Crystal & Method & Remark & Exchange rate per path with a surface atom at 25 °C [s⁻¹] & Exchange rate per path with a surface atom at 100 °C [s⁻¹] & Exchange rate per path with a surface atom at 250 °C [s⁻¹] & Exchange rate per path with a surface atom at 400 °C [s⁻¹] \\
\hline
tantalum adatom on ruthenium (101̄0) & transition-state theory on PBEsol & the same calculation in r2SCAN+rVV10 missed its lab check on barriers; the prefactor is assumed, and may be tenfold off & 7.9e-20 & 1.9e-13 & 3.4e-06 & 0.036 \\